- amorphous InGaZnO4 of low density (5.53 g/cm³), Ga atom (neighbours O at 1.80, 1.81 and 1.85 Å; nearest metal In at 3.01 Å; 1.34 Å from the defect) at an O vacancy (charge +1; the missing O was bonded to 2 In and 1 Ga; nearest metals Ga at 1.3 Å, In at 1.9 Å, In at 2.7 Å, Ga at 3.3 Å and Zn at 3.6 Å): r²SCAN (remark: not checked against measurements; a learned potential made the glass; this method's Ga and In couplings were 30 to 70% too small in two measured radicals; the isotropic part lacks core polarization; this form is never the stable one in HSE06) ⁶⁹Ga Fermi-contact hyperfine constant 838 MHz, principal value of A(⁶⁹Ga) with the smallest magnitude 785 MHz, principal ⁶⁹Ga HFCC (middle in magnitude) 789 MHz, ⁶⁹Ga hyperfine principal value (largest in magnitude) 941 MHz
- amorphous-phase Ga$_2$O$_3$, Ga atom (neighbours O at 1.87, 1.88 and 1.90 Å; nearest metal Ga at 2.99 Å; 1.87 Å from the defect) with the most spin in its sphere at an O vacancy (charge +1; the missing O was bonded to 3 Ga; nearest metals Ga at 1.9 Å, Ga at 2.2 Å, Ga at 2.3 Å, Ga at 3.3 Å and Ga at 3.4 Å): LAK on r2SCAN geometries (remark: not checked against measurements; a learned potential made the glass; the isotropic part lacks core polarization; this form is never the stable one in HSE06) ⁶⁹Ga Fermi-contact hyperfine constant 3201 MHz, principal value of A(⁶⁹Ga) with the smallest magnitude 3120 MHz, principal ⁶⁹Ga HFCC (middle in magnitude) 3122 MHz, ⁶⁹Ga hyperfine principal value (largest in magnitude) 3363 MHz